First-principles data

Within rVV10, Hg8WSSe6 in P3m1 is found to have a mean atomic volume of 31.3 Å³ per atom.
sodium aurate in Cmcm, No. 63 was studied in PBE+rVV10L, where its calculated smallest direct gap equals 1.608 eV.
MnCoNi$_2$ in Pmmm, No. 47 was studied in r²SCAN, where its N(E) within ~0.4 eV of E$_F$ equals 0.804 states/eV per atom and its largest atomic spin magnetic moment equals 3.740 μ_B.
Within PET-OMAD-S (machine-learned potential), VW$_3$ in Cmmm, No. 65 ((010) in-plane biaxial strain of +0.8%) (remark: without LO-TO splitting) is found to have a highest optical phonon frequency at Γ of 266 cm-1.
Within GGA-PBE, MgCdZn2O4 in P3m1 (+2.25% biaxial strain in the (11-20) plane) is found to have a calculated bandgap energy of 0.45 eV.
Within GGA-PBE, Ta$_2$AsP in P$\bar{6}$m2, No. 187 (+1% strain applied along the [11$\bar{2}$0] axis) is found to have a calculated bandgap energy of 0.00 eV.
tetragonal perovskite BTO ((100) in-plane biaxial strain of -1.5%) was studied in HSEsol, where its calculated bandgap energy equals 3.26 eV. Experimentally, unstrained BaTiO3 (tetragonal, P4mm) has a band gap of 3.26 eV (298 K).
Within GGA-PBE, TaNbW2 in C2/m (C2/m order with 44% unlike pairs) is found to have a mean atomic volume of 17.0 Å³ per atom.
Within GGA-PBE, zinc manganite in Imma, No. 74 ((001) in-plane biaxial strain of +1%) is found to have a magnetic moment per atom of 0.29 μB/atom.
Ga3Al4P7 in R3m (R3m order with 29% unlike pairs) was studied in MACE-MPA-0 (machine-learned potential), where its E$_{rel}$ (reference: R3m ordering, 43% unlike pairs) equals -1.393 meV/atom.
hcp gold was studied in vdW-DF-cx, where its N(E) within ~0.2 eV of E$_F$ equals 0.294 states/eV per atom and its average electron speed at the Fermi level equals 13.20 10⁵ m/s.
Within rev-vdW-DF2, lithium indium oxide in P4/mmm, No. 123 (under 20 GPa) is found to have a minimum optical phonon frequency ω$_{min}$ at the Γ point (imaginary modes negative) of -388.5 cm-1.